First-principles data

- a Ge dangling bond (backed by two Ge and one O) with P in place of the Ge near the interface of SiO2 on Ge(001), 0.6 Å into the Ge from interface 1: TASK (remark: one site in one model; shallow levels aren't counted) stable charge across the gap of Ge 0.00 e
- Ge dangling bond (backed by three Ge) with added H near the interface of nitrided GeO2 on Ge(001), 0.9 Å on the germanium side of interface no. 2: HISS (remark: one site in one model; shallow levels aren't counted; a lower structure may be missing) stable charge across the gap of Ge 0.00 e
- oxygen vacancy (V_O) in the vicinity of the Al$_{2}$O$_{3}$/Ge(001) interface, Al$_{2}$O$_{3}$ on the top face of Ge(001), site bonded to 3 Al in the amorphous Al$_{2}$O$_{3}$, 3.5 Å from interface 1: HISS (remark: one site in one model; shallow levels aren't counted; includes a wider rearrangement of the stack; a lower structure may be missing) stable charge across the gap of Ge 2 e
- Ge dangling bond back-bonded to two Ge and one O near the HfO$_{2}$/Ge(001) interface, in the germanium layer, 0.3 Å away from interface 2 with HfO$_{2}$, bottom (001) face: r2SCAN (remark: one site in one model; shallow levels aren't counted) stable charge across the gap of Ge -1 e